| formula | functional | result |
|---|---|---|
| lead migration along the Si⁰–Si³⁺–O pathway in model A of the interface between (001) silicon and SiO2 (entry 5, with Si–Si bond length 2.33 Å and Si–O–Si bond angle 131°) under an applied strain of +4.2% | HSE06 | formation energy relative to the atom in crystalline Si 2.25 eV; energy change in the hop 1.16 eV |
| S hopping along O-Si⁴⁺-CH2(for O) in amorphous SiO2, model E (around 31: Si-O-Si 120° and 120°) at -7.0% strain | PET-MAD (a learned potential) | formation energy relative to the atom in crystalline Si 1.01 eV; migration barrier 2.21 eV |
| C diffusion via the Si²⁺-O-Si⁴⁺ pathway (across 26, ∠Si-O-Si = 159°) at the rough SiO2/Si(001) interface | HSE06 (VASP, on relaxed structures) | formation energy relative to the atom in crystalline Si 4.10 eV; energy change in the hop -0.261 eV; migration barrier 0.0353 eV |
| Si hopping along Si¹⁺-O-Si⁴⁺ at a Si(111)/SiO2 interface, model A (across 17: Si-O-Si 139°) | HSE06 | formation energy relative to the atom in crystalline Si 3.47 eV; energy change in the hop 0.752 eV; migration barrier 1.31 eV |
| Te jump in a-SiO2 (model C, path O–Si⁴⁺–O, site 38, θ(Si–O–Si) = 127°, 138°) | HSE06 | formation energy relative to the atom in crystalline Si 1.55 eV; energy change in the hop -1.82 eV; migration barrier 0.533 eV |
| arsenic migration along the Si⁰–Si³⁺–O pathway in model A of the interface between (001) silicon and SiO2 (entry 2, with Si–Si bond length 2.33 Å and Si–O–Si bond angle 124°) under an applied strain of -1.2% | HSE06 (VASP, on relaxed structures, mesh: 4) | formation energy relative to the atom in crystalline Si 1.93 eV; energy change in the hop 2.01 eV |
| sodium diffusion via the Si²⁺–O–Si⁴⁺ bridge (across site 15, ∠Si–O–Si = 142°) in Si(001)/SiO2 interface model A | HSE06 | formation energy relative to the atom in crystalline Si -2.76 eV; energy change in the hop 0.932 eV; migration barrier 1.28 eV |
| Si⁰→Si³⁺→O jump of phosphorus in model E of the Si(110)/SiO2 interface (entry 50: Si-Si distance 2.38 Å, Si-O-Si angle 145°) | HSE06 (CP2K, on relaxed structures, arrangements: 3) | formation energy relative to the atom in crystalline Si 2.10 eV; energy change in the hop 1.18 eV |